Simulation summary

Within r2SCAN+rVV10, the point defect O$_{\mathrm{F}}$ (site 2 of 4) in monoclinic BaF$_8$Fe$_2$ (space group C2) (1 in every 24 substituted) is found to have a net spin moment of the cell of 1 μB and a largest spin moment on one atom of 4.112 μB.
The point defect Lu$_{\mathrm{Mg}}$ in magnesium aluminum oxide spinel (1 in every 8 substituted) was studied in DFT-PBEsol (remark: doubtful), where its net spin moment of the cell equals 0.296 μB and its largest spin moment on one atom equals 0.003 μB.
N substituting for O in RbAgO2 (space group Cmcm) (1 in 16) was studied in DFT-r2SCAN, where its net spin moment of the cell equals 1 μB and its largest spin moment on one atom equals 0.779 μB.
The point defect Se$_{\mathrm{I}}$ in a sheet of SrHI (strontium hydride iodide) (1 in every 8 substituted) was studied in r2SCAN+rVV10, where its net spin moment of the cell equals 1 μB and its largest spin moment on one atom equals 0.649 μB.
The point defect Ge$_{\mathrm{As}}$ in monoclinic As$_2$O$_3$ (diarsenic trioxide) (space group C2) (1 in every 12 substituted) was studied in rVV10, where its net spin moment of the cell equals 1 μB and its largest spin moment on one atom equals 0.131 μB.
Within DFT-PBEsol, the neutral point defect Rb$_{\mathrm{i}}$ in trigonal Cl$_6$FeRbSc (space group P312) (27-atom supercell) is found to have a net spin moment of the cell of 11 μB and a largest spin moment on one atom of 3.209 μB.
The point defect Ca$_{\mathrm{La}}$ in orthorhombic La$_2$O$_5$Zr (space group Cmcm) (1 in every 8 substituted) was studied in DFT-PBEsol, where its net spin moment of the cell equals 0.987 μB and its largest spin moment on one atom equals 0.135 μB.
Within r2SCAN-L, Ge substituting for V in MgCuVO4 (space group Cmcm) (1 in 6) is found to have a net spin moment of the cell of 1 μB and a largest spin moment on one atom of 0.215 μB.
Within DFT-r2SCAN, Nb substituting for Sn in alpha-SnS (space group Pnma) (1 in 16) is found to have a net spin moment of the cell of 3 μB and a largest spin moment on one atom of 1.722 μB.
N substituting for O (4-fold site) in NaMnGe2O6 (space group C2/c) (4.17% N) was studied in GAM, where its net spin moment of the cell equals 15 μB and its largest spin moment on one atom equals 3.827 μB.
Within DFT-PBEsol, the point defect Sr$_{\mathrm{Y}}$ (site 2 of 3) in monoclinic yttrium(III) oxide (1 in every 12 substituted) is found to have a net spin moment of the cell of 0.985 μB and a largest spin moment on one atom of 0.181 μB.
Within r2SCAN+rVV10, the point defect W$_{\mathrm{Sb}}$ (site 2 of 2) in hexagonal GST147 (space group P$\bar{3}$m1) (1 in every 16 substituted) is found to have a net spin moment of the cell of 3 μB and a largest spin moment on one atom of 1.988 μB.
The point defect Fe$_{\mathrm{Sn}}$ in ilmenite-type calcium tin oxide (1 in every 8 substituted) was studied in r2SCAN+rVV10, where its net spin moment of the cell equals 4 μB and its largest spin moment on one atom equals 3.439 μB.
Pb substituting for Cu in BaCu2O2 (space group I41/amd) (1 in 12) was studied in DFT (LDA) (remark: doubtful), where its net spin moment of the cell equals 0.009 μB and its largest spin moment on one atom equals 0.003 μB.
The point defect Si$_{\mathrm{P}}$ (site 3 of 4) in tetragonal Al$_3$Ga$_4$P$_7$ (space group I$\bar{4}$m2) (doped with 14.3% silicon) was studied in DFT-PBEsol (remark: doubtful), where its net spin moment of the cell equals 0.144 μB and its largest spin moment on one atom equals 0.053 μB.
Within r2SCAN+rVV10, the point defect Cl$_{\mathrm{S}}$ (3-fold site) in monoclinic AgAsPbS$_3$ (space group P2$_1$/c) (1 in every 12 substituted) (remark: doubtful) is found to have a net spin moment of the cell of 0.500 μB and a largest spin moment on one atom of 0.129 μB.
The point defect Cd$_{\mathrm{Sc}}$ in orthorhombic N$_3$ScY$_2$ (space group Cmc2$_1$) (doped with 25% cadmium) was studied in MGGAC (remark: doubtful: the moment doesn't fit the electron count, so bands are partly filled on this k-mesh), where its net spin moment of the cell equals 0.704 μB and its largest spin moment on one atom equals 0.151 μB.
The point defect Sb$_{\mathrm{Te}}$ in monoclinic Al$_2$Cu$_2$S$_3$Te (space group C2) (1 in every 4 substituted) was studied in M05, where its net spin moment of the cell equals 1 μB.
The neutral point defect V$_{\mathrm{Hf}}$ (site 2 of 2) in orthorhombic HfO$_4$Sn (space group Pmmm) (24-atom supercell) was studied in DFT-r2SCAN, where its net spin moment of the cell equals 4 μB and its largest spin moment on one atom equals 0.733 μB.
Within DFT-PBEsol, Pb substituting for Pd in FePtPdCu (space group I-4m2) (1 in 8) (remark: doubtful) is found to have a net spin moment of the cell of 29.57 μB.
The neutral point defect V$_{\mathrm{N}}$ in cubic C$_6$CoCs$_2$LiN$_6$ (space group Fm$\bar{3}$m) (32-atom supercell) was studied in DFT (LDA), where its net spin moment of the cell equals 1 μB and its largest spin moment on one atom equals 0.841 μB.
The neutral point defect Sn$_{\mathrm{S}}$ (site 5 of 8) in trigonal PtS$_8$SnTi$_2$ (space group P3m1) (36-atom supercell) was studied in r2SCAN+rVV10, where its net spin moment of the cell equals 0.001 μB and its largest spin moment on one atom equals 0.000 μB.
The neutral point defect V$_{\mathrm{Sn}}$ (next to 3 Ge and 1 Sn) in trigonal GeSi$_8$Sn$_3$ (space group P3m1) (48-atom supercell) was studied in DFT-PBEsol (remark: doubtful), where its net spin moment of the cell equals 0.370 μB and its largest spin moment on one atom equals 0.017 μB.
Within DFT-r2SCAN, the neutral point defect Fe$_{\mathrm{Pt}}$ in tetragonal CoFe$_2$Pt (space group I$\bar{4}$m2) (36-atom supercell) (remark: doubtful) is found to have a net spin moment of the cell of 76.54 μB.
The point defect Pt$_{\mathrm{Mg}}$ (site 1 of 2) in beta-magnesium molybdate (space group C2/m) (1 in every 8 substituted) was studied in DFT-PBEsol, where its net spin moment of the cell equals 2 μB and its largest spin moment on one atom equals 1.072 μB.
The point defect Mg$_{\mathrm{Li}}$ in cubic H$_6$LiNa$_2$Rh (space group Fm$\bar{3}$m) (1 in every 4 substituted) was studied in DFT (LDA) (remark: doubtful), where its net spin moment of the cell equals 0.436 μB and its largest spin moment on one atom equals 0.057 μB.
The point defect Au$_{\mathrm{Si}}$ in sinoite (disilicon dinitride oxide) (1 in every 16 substituted) was studied in r2SCAN+rVV10, where its net spin moment of the cell equals 1 μB and its largest spin moment on one atom equals 0.266 μB.
Within rVV10, the neutral point defect V$_{\mathrm{F}}$ (site 1 of 4) in monoclinic F$_4$Ge$_2$O (space group Cc) (28-atom supercell) is found to have a net spin moment of the cell of 1 μB.
Within DFT (LDA), the point defect Bi$_{\mathrm{Ge}}$ (site 4 of 5) in hexagonal Ge$_5$Sn (space group P6$_3$mc) (1 in every 40 substituted) (remark: doubtful) is found to have a net spin moment of the cell of 0.000 μB and a largest spin moment on one atom of 0.000 μB.
Within DFT-PBEsol, the neutral point defect Ni$_{\mathrm{Co}}$ (next to 8 Co and 4 Fe) in tetragonal Co$_5$Fe$_2$Ni (space group I4/mmm) (32-atom supercell) is found to have a net spin moment of the cell of 53.41 μB and a largest spin moment on one atom of 2.569 μB.
The point defect Ir$_{\mathrm{Sn}}$ in cubic stannic oxide (space group Pa$\bar{3}$) (1 in every 8 substituted) was studied in DFT (LDA), where its net spin moment of the cell equals 1.031 μB and its largest spin moment on one atom equals 0.444 μB.
Within r2SCAN+D4, the neutral point defect Al$_{\mathrm{i}}$ in hexagonal AlBa$_3$N$_3$ (space group P6$_3$/m) (42-atom supercell) is found to have a net spin moment of the cell of 1 μB and a largest spin moment on one atom of 0.086 μB.